Computed values

When the etch step (*Si)2(*SiBr)SiBr + H2O(g) → (*Si)2(*SiBr)Si(OH) + HBr(g) (H2O replacing Br) on Si(100)-(2×1):Br with one Br per dimer atom (1.18 nm² cell) is calculated with HSE06-D3(BJ)//r2SCAN+rVV10 (remark: its k-points omit Γ, so the gap may be too wide), the computed initial thin-slab band gap including surface states is 1.93 eV, the energy of the highest occupied state of the initial slab, referenced to vacuum is -6.26 eV, the energy of the lowest unoccupied state of the initial slab, referenced to vacuum is -4.33 eV, the computed thin-slab band gap including surface states after the reaction step and removal of any gaseous product is 1.94 eV, the highest occupied energy level of the slab relative to vacuum after the reaction step and removal of any gaseous product is -6.23 eV and the E_LUMO − E_vac of the slab (after the step, any gaseous product desorbed) is -4.29 eV.

We ran HSE06-D3(BJ)//r2SCAN+rVV10 on the etch step (*O)SiF3 + FNO(g) → *ONO + SiF4(g) (FNO breaking the last Si-O back bond; once the site has reacted with 1 HF) on hydroxylated (0001) surface of α-quartz SiO2 with 9.7 geminal Si-OH groups per nm² (1.44 nm² cell) and found that its computed initial thin-slab band gap including surface states is 7.45 eV, its energy of the highest occupied state of the initial slab, referenced to vacuum is -9.12 eV, its energy of the lowest unoccupied state of the initial slab, referenced to vacuum is -1.67 eV, its computed thin-slab band gap including surface states after the reaction step and removal of any gaseous product is 5.03 eV, its highest occupied energy level of the slab relative to vacuum after the reaction step and removal of any gaseous product is -8.66 eV and its E_LUMO − E_vac of the slab (after the step, any gaseous product desorbed) is -3.62 eV.

We ran HSE06-D3(BJ)//r2SCAN+rVV10 on the etch step (*Ge)2(*GeI)GeI + I2(g) → (*Ge)(*GeI)GeI2 + *GeI (I2 breaking the Ge-Ge back bond) on Ge(100)-(2×1):I with one I per dimer atom (1.28 nm² cell) (remark: its k-points omit Γ, so the gap may be too wide) and found that its computed initial thin-slab band gap including surface states is 1.51 eV, its energy of the highest occupied state of the initial slab, referenced to vacuum is -5.82 eV, its energy of the lowest unoccupied state of the initial slab, referenced to vacuum is -4.31 eV and its computed Eg of the thin slab with adsorbed products, surface states included is 1.34 eV.